Calculations on VMnNiGa (F-43m) with BEEF-vdW (remark: doubtful: it includes the strain energy of another functional's geometry) yield a ΔH_mix relative to VMn2Ga (Fm-3m) and VNi2Ga (Fm-3m) of 29.24 meV per atom.